Simulation summary

Crystal, Symmetry, System, Theory, Remark, Number of unpaired electrons in the +1 charge state, Number of unpaired electrons in the 0 charge state, Number of unpaired electrons in the -2 charge state, Number of unpaired electrons in the -3 charge state, "Ag site-projected magnetic moment inside the PAW augmentation sphere, defect charge 0 [μ_B]", "Ag site-projected magnetic moment inside the PAW augmentation sphere, defect charge -2 [μ_B]"
ZrO2, P42/nmc, Ag on Zr's site, r²SCAN, the spin is unsure, 0.0, 1, 1, 0.0, 0.28, 0.47